DFT results

Formula; Case; Functional; Remark; log10 of the fractional coverage of physisorbed or chemisorbed intact molecules in equilibrium with the gas at 250 °C, not counting reactions
OH-covered m-HfO2(-111) (terminal hydroxyls: 2.3 nm⁻², bridging hydroxyls: 2.3 nm⁻²); RuO4 adsorbed, lateral cell area 1.31 nm², under 10 Pa of gas; transition-state theory on ωB97M-V//r²SCAN+rVV10; not checked against measurements; -3.7
amorphous SiO2 with 4.1 OH per nm²; "bis(N,N'-diisopropylacetamidinato)manganese adsorbed on a full inhibitor layer of (dimethylamino)trimethylsilane (bound by SiMe3(NMe2) + H* → SiC3H9* + C2H7N; 2.8 per nm²), less one molecule per cell,, 1.45 nm² cell, gas at 10 Pa"; transition-state theory on optB88-vdW//r²SCAN+rVV10; "not checked against measurements; crowded by its periodic images; one patch of a glass that a learned potential made; the slab has a lower form; with estimated vibrations"; -4.2